First-principles data

Formula & Space group & System & Functional & Result \\
\hline
B2 YRh & Pm-3m & (110) surface, 12.0 Å film & DFT-PBEsol & calculated band gap E$_{g}$ 0.00 eV \\
InGa$_{2}$N$_{3}$ & Cmc2$_{1}$, #36 & - & DFT-PBEsol & cell parameter a 9.905 Å; unit-cell parameter b 5.713 Å; lattice constant c 5.335 Å; density ρ 6.519 g cm⁻³; average nearest-neighbor distance 1.982 Å; minimum interatomic distance 1.947 Å \\